bare (0001) face of cobalt, reaction butanal → C4H7O* + H* (by C-H scission), 0.84 nm² cell, gas at 10 Pa / transition-state theory on rev-vdW-DF2//r²SCAN+rVV10 (remark: this method missed its lab check on sticking probabilities) / Arrhenius activation energy of the reaction from the adsorbed state (250 °C) 0.03 eV / log10 of the rate constant of the reaction from the adsorbed state in s⁻¹ (250 °C) 12.7 / log10 of the reverse rate constant in s⁻¹ (250 °C) 8.3 / log10 of the reaction probability per collision (250 °C) 0.0
fluorinated monoclinic HfO₂(1̄11) surface at a F coverage of 18.3 nm⁻², reaction Hf* + 4 F* + Si(CH3)3(OCH3)(g) → Hf vacancy + HfF3(OCH3)(g) + SiF(CH3)3(g) at a top Hf atom (originally bonded to already come out onto the surface, 6.3 Å from its site, and has 6 F), in a rebuilt form of the surface, 1.31 nm² cell / HSE06-D3(BJ)//r²SCAN+rVV10 (remark: r2SCAN+rVV10 missed its lab check on which materials etch; the surface has many rebuilt forms, and lower ones may exist; the surface is metastable, as it has a lower form) / overall reaction energy per atom removed 2.45 eV